In the lab, MgGeO3 (phase not stated) shows a refractive index of 1.755 (at 589 nm, middle principal value). Within DFT-PBEsol, MgGeO₃ (magnesium metagermanate) (C2/m, no. 12) is found to have a zero-frequency electronic refractive index (directional average) of 1.851.
Within LDA (VWN), WNi₄ (I4/mmm, no. 139) (on the lattice of WRh4) is found to have a magnetic moment per atom of 0.29 μB/atom.